Computed values

RbBiClF6 (Cm) by HSE -> calculated least direct gap 2.92 eV